First-principles data

## gaseous Pt(vtms)(CO)2⁺, doublet, cation of: dicarbonyl(vinyltrimethylsilane)platinum
ωB97X-D3(BJ) results
net spin population on each carbon monoxide ligand by Hirshfeld partitioning: 0.09